Crystal & Case & Functional & Remark & Result \\
\hline
SiMe3(NHSiMe3) adsorbed on α-cristobalite SiO2(101) with 4.9 Si-CH3 per nm² & coverage 0.61 per nm², intact & RPBE-D3//r2SCAN+rVV10 & not checked against measurements & energy of adsorption, negative when adsorption is favorable -0.58 eV \\
amorphous InGaZnO$_4$ & O atom (bonded to 1 In and 3 Ga; to 1 In and 2 Ga without the defect; 2.83 Å from the defect) at interstitial H (charge -1; as a hydroxyl; nearest metals Ga at 2.5 Å, In at 2.7 Å, In at 2.9 Å, In at 2.9 Å and Zn at 3.0 Å) & r²SCAN & not checked against measurements; a learned potential made the glass; it may ionize in a larger cell; metals trap two of the electrons, and in HSE06 such forms are almost never as stable as charge +1; includes a lasting rearrangement of the glass; without the cell's charged background, about 0.2 eV higher per unit of positive charge; with the core hole its sign may differ & initial-state O 1s core-level binding energy shift relative to the O average in the defect-free film 0.07 eV; initial-state contribution to the O 1s binding energy shift, referenced to the same atom with no defect present 0.39 eV \\